DFT results

Task: estimate the PET-MAD-S 1.6 (machine-learned potential) result for ordered Cs₁.₅K₀.₅AgSb [#6] (+3% biaxial strain in the (001) plane).
Answer: strain energy per atom 1.134 meV/atom and average in-plane stress (tensile positive) 0.008 GPa

Q: What does r²SCAN give for a freestanding sheet of ordered Hf₀.₅Ti₀.₅STe₀.₂₅Se₀.₇₅ (-1.5% uniaxial strain along a shortest lattice vector)?
A: The strain energy per atom is 2.046 meV/atom and the uniaxial stress (tension positive) is -1.082 N/m.

Q: What does PET-OMat-S (machine-learned potential) give for Rb₂MnTe₂ [#72] (-1.5% biaxial strain in the (001) plane)?
A: The strain energy per atom is 1.917 meV/atom and the average in-plane stress (tensile positive) is -0.522 GPa.

Q: What does GGA-PBE give for a freestanding sheet of ordered GaSe₀.₅S₀.₅ (+1.5% biaxial strain in its plane)?
A: The strain energy per atom is 3.552 meV/atom and the mean in-plane stress (σxx + σyy)/2 (negative in compression) is 1.288 N/m.

Task: estimate the GGA-PBE result for beta-YDS [#12] (+1% uniaxial strain along [001]).
Answer: strain energy per atom 0.473 meV/atom and σ_uniaxial (tensile > 0) 1.216 GPa

Q: What does GGA-PBE give for rubidium-intercalated graphite (RbC₈) (-2.25% uniaxial strain along [010], other dimensions held)?
A: The strain energy per atom is 12.86 meV/atom and the σ_uniaxial (tensile > 0) is -13.62 GPa.

Q: What does GGA-PBEsol give for ordered Sc₀.₅In₀.₂₅Ga₀.₁₂₅Al₀.₁₂₅N [#8] (+4.5% uniaxial strain along [010])?
A: The strain energy per atom is 20.89 meV/atom and the σ_uniaxial (tensile > 0) is 13.19 GPa.

Task: estimate the MACE-MPA-0 (machine-learned potential) result for NbMoRuCo [Pmmm] (+2.4% biaxial strain in the (001) plane).
Answer: strain energy per atom 11.11 meV/atom and average in-plane stress (tensile positive) 4.596 GPa

Q: What does GGA-PBEsol give for Zn₂BiNbN₄ [#6] (+0.75% biaxial strain in the (010) plane)?
A: The strain energy per atom is 0.918 meV/atom and the average in-plane stress (tensile positive) is 1.694 GPa.

Q: What does PET-MAD-S 1.6 (machine-learned potential) give for TaWCo6 [P-6m2] (+1.2% uniaxial strain along [11-20])?
A: The strain energy per atom is 1.761 meV/atom and the σ_uniaxial (tensile > 0) is 4.098 GPa.

Q: What does PET-OMat-S (machine-learned potential) give for TiTaNbCo₉ [#99] (-2% biaxial strain in the (001) plane)?
A: The strain energy per atom is 8.923 meV/atom and the average in-plane stress (tensile positive) is -6.234 GPa.

Q: What does GGA-PBEsol give for Bi₂O₂Se (bismuth oxyselenide) [#139] (+3% uniaxial strain along [001])?
A: The strain energy per atom is 5.001 meV/atom and the σ_uniaxial (tensile > 0) is 3.080 GPa.